When PbHgSTe (No. 119) is calculated with r2SCAN+rVV10, the density of states within about 0.2 eV of the Fermi energy is 0.265 states/eV per atom.

When BaLa2O2 (No. 139) (ε_biax = +2% in the (110) plane) is calculated with optPBE-vdW, the density of states within about 0.2 eV of the Fermi energy is 1.041 states/eV per atom, the energy difference ΔE with respect to the unstrained lattice is 4.507 meV/atom and the average of the two in-plane principal stresses (tension taken as positive) is 1.122 GPa.

We ran DFT-LDA on RuPd3 (No. 221) and found that its density of states within about 0.2 eV of the Fermi energy is 1.589 states/eV per atom.

When BaZnSb2 (No. 129) (ε_biax = +1.6% in the (001) plane) is calculated with r2SCAN+SOC (remark: doubtful), the density of states within about 0.2 eV of the Fermi energy is 0.146 states/eV per atom.

When TiW2Cu (P4mm) is calculated with hybrid DFT (HSE06), the density of states within about 0.2 eV of the Fermi energy is 0.683 states/eV per atom and the average electron speed at the Fermi level is 3.498 10⁵ m/s.

When Ta2Ir5Co (No. 38) (ε_biax = -0.5% in the (001) plane) is calculated with r2SCAN-L, the density of states within about 0.2 eV of the Fermi energy is 0.481 states/eV per atom.

We ran DFT (PBEsol) on Pt2Pd3 (No. 139) and found that its density of states within about 0.2 eV of the Fermi energy is 1.945 states/eV per atom, its Hill-averaged shear modulus GH is 64.10 GPa, its polycrystalline Young's modulus (Hill) is 176.5 GPa, its elastic constant C11 is 345.7 GPa, its elastic constant C12 is 166.0 GPa and its elastic constant C13 is 209.4 GPa.

When MgGa2 (No. 139) is calculated with SCAN, the density of states within about 0.2 eV of the Fermi energy is 0.354 states/eV per atom.

We ran MS2 on Mg2Be2ZnTe5 (No. 160) and found that its density of states within about 0.2 eV of the Fermi energy is 0.245 states/eV per atom.

When Ru3Ga2B2 (Cmmm) (on the lattice of Ru3Al2B2) is calculated with hybrid DFT (HSE06), the density of states within about 0.2 eV of the Fermi energy is 0.250 states/eV per atom.

When SnReSSe3 (Pm) is calculated with r2SCAN+rVV10, the density of states within about 0.2 eV of the Fermi energy is 0.456 states/eV per atom and the spin polarization around the Fermi energy is 8.46 %.

When ScAuPb5 (No. 123) is calculated with hybrid DFT (HSE06), the density of states within about 0.2 eV of the Fermi energy is 0.487 states/eV per atom.

When WNi2Zn3 (P4/mmm) is calculated with r2SCAN-L, the density of states within about 0.2 eV of the Fermi energy is 0.436 states/eV per atom.

We ran DFT (PBEsol) on Mg4IrPtAl2 (P-6m2) (-1% biaxial strain in the (0001) plane) and found that its density of states within about 0.2 eV of the Fermi energy is 0.404 states/eV per atom, its energy difference ΔE with respect to the unstrained lattice is 2.618 meV/atom and its average of the two in-plane principal stresses (tension taken as positive) is -2.562 GPa.

We ran hybrid DFT (HSE06) on Zr3Ga3Al2 (No. 47) (ε_biax = -0.75% in the (100) plane) and found that its density of states within about 0.2 eV of the Fermi energy is 0.368 states/eV per atom, its energy difference ΔE with respect to the unstrained lattice is 0.708 meV/atom and its average of the two in-plane principal stresses (tension taken as positive) is -1.275 GPa.

We ran WC on Si2Te3 (No. 1) and found that its density of states within about 0.2 eV of the Fermi energy is 0.364 states/eV per atom.

When Pt2Al3 (No. 194) (pressurized to 3 GPa) is calculated with DFT (r2SCAN), the density of states within about 0.2 eV of the Fermi energy is 0.384 states/eV per atom.

When Ni2In-type MnNiSi is calculated with DFT (r2SCAN), the density of states within about 0.2 eV of the Fermi energy is 0.571 states/eV per atom, the spin polarization around the Fermi energy is -53.30 % and the largest on-site spin moment is 3.560 μB.

We ran PBEsol+U on GdPd2Si2 (No. 139) and found that its density of states within about 0.2 eV of the Fermi energy is 0.511 states/eV per atom, its spin polarization around the Fermi energy is -8.50 % and its largest on-site spin moment is 6.905 μB.

When WPd6Ga (No. 123) ((100) biaxial strain, ε∥ = +2%, ε⊥ = 0) is calculated with DFT (r2SCAN), the density of states within about 0.2 eV of the Fermi energy is 0.683 states/eV per atom, the energy difference ΔE with respect to the unstrained lattice is 15.15 meV/atom and the average of the two in-plane principal stresses (tension taken as positive) is 7.760 GPa.

We ran SCAN on Ti2W7 (P-3m1) and found that its density of states within about 0.2 eV of the Fermi energy is 0.716 states/eV per atom.

When Al2B2N3As (P3m1) is calculated with rev-vdW-DF2, the density of states within about 0.2 eV of the Fermi energy is 0.137 states/eV per atom.

When Ni2Cu2InSb (No. 187) is calculated with DFT (r2SCAN), the density of states within about 0.2 eV of the Fermi energy is 0.236 states/eV per atom.

When Au2Ag6Sb (No. 71) is calculated with BEEF-vdW (remark: doubtful), the density of states within about 0.2 eV of the Fermi energy is 0.276 states/eV per atom.

When Ti5In4Ga (No. 123) (+3% uniaxial deformation along [110]) is calculated with r2SCAN-L, the density of states within about 0.2 eV of the Fermi energy is 0.806 states/eV per atom.

When GaBi (I4/m) (on the lattice of InBi) is calculated with AM05, the density of states within about 0.2 eV of the Fermi energy is 0.451 states/eV per atom.

We ran hybrid DFT (HSE06) on Te (No. 221) (pressurized to 6 GPa) and found that its density of states within about 0.2 eV of the Fermi energy is 0.424 states/eV per atom and its average electron speed at the Fermi level is 19.55 10⁵ m/s.

We ran DFT (PBEsol) on Zr6C2N (No. 162) and found that its density of states within about 0.2 eV of the Fermi energy is 0.937 states/eV per atom.

We ran DFT (PBEsol) on Eu2STe (No. 123) (+3% uniaxial deformation along [100]) (remark: doubtful: the average over energy may be far from the value at the Fermi level itself, and can even change the other way) and found that its density of states within about 0.2 eV of the Fermi energy is 2.129 states/eV per atom.

We ran DFT (r2SCAN) on V4Cr (R-3m) (-2% uniaxial strain along [0001]) and found that its density of states within about 0.2 eV of the Fermi energy is 1.382 states/eV per atom, its energy difference ΔE with respect to the unstrained lattice is 2.075 meV/atom and its σ (uniaxial, tension positive) is -2.440 GPa.

When FeMo (No. 221) is calculated with DFT (PBEsol), the density of states within about 0.2 eV of the Fermi energy is 1.040 states/eV per atom, the average electron speed at the Fermi level is 3.800 10⁵ m/s, the spin polarization around the Fermi energy is 45.90 % and the largest on-site spin moment is 1.786 μB.

We ran vdW-DF2 on Ta7Co (No. 139) and found that its density of states within about 0.2 eV of the Fermi energy is 0.902 states/eV per atom, its spin polarization around the Fermi energy is -0.89 % and its largest on-site spin moment is 0.718 μB.